Computed values

GGA-PBEsol predicts that SnCdTe2 (R-3m) (external pressure of 3 GPa) has a unit-cell parameter a of 4.299 Å, a lattice parameter c of 20.60 Å, a ρ of 7.349 g cm⁻³, a mean NN distance of 2.995 Å and a ⟨d⟩ from the Cd site to its 6 NNs of 2.971 Å.
rev-vdW-DF2 gives ordered WSe1.5Te0.5 (P3m1) (P3m1 atomic arrangement with 24% mixed pairs) a volume of 21.7 Å³/atom.
GGA-PBE gives an isolated sheet of VMoSeTe3 (remark: doubtful) an E_vac − E_F of 5.02 eV.
r²SCAN predicts that ZrTaNbN3 (Imm2) (under biaxial strain of +2.4% in the (001) plane) has a maximum first-shell N–neighbour separation r_max of 2.310 Å and an ε_zz (z normal to the (001) plane) of -2.719 %.
GGA-PBE predicts that LaYAlGaO6 (R3) (under biaxial strain of -1.5% in the (0001) plane) has a volume of 11.1 Å³/atom.
PET-OMat-S (machine-learned potential) predicts that MnFeNi2 (I-4m2) (remark: not the ground state) has a volume of 11.0 Å³/atom.
PBE+U predicts that GdAsO3 (P21/c) has a heat of formation of -2.77 eV atom⁻¹.
r²SCAN predicts that VTa2NbC4 (Pmm2) (-2.25% axial strain in the [100] direction) (remark: doubtful: the average over energy may be far from the value at the Fermi level itself, and can even change the other way) has a DOS within ~0.2 eV of E_F of 0.391 states/eV per atom.
revTPSS predicts that Ti3MoN2 (Imm2) (under biaxial strain of -3% in the (100) plane) (remark: doubtful: the average over energy may be far from the value at the Fermi level itself, and can even change the other way) has a DOS within ~0.2 eV of E_F of 0.651 states/eV per atom.
DFT-LDA gives FeBr3 (R-3) (under biaxial strain of +2.4% in the (0001) plane) a net magnetic moment μ of 0.00 μB per atom.
DFT-LDA predicts that NbMoTiVSi4 (Pmm2) (under biaxial strain of -1.2% in the (010) plane) has a DOS within ~0.2 eV of E_F of 0.514 states/eV per atom, an E_strain of 2.909 meV atom⁻¹ and an avg. in-plane stress (+ = tension) of -2.853 GPa.
GGA-PBE predicts that ilmenite MgSnO3 (remark: without LO-TO splitting) has a highest-frequency Γ mode without LO–TO splitting of 599 cm⁻¹.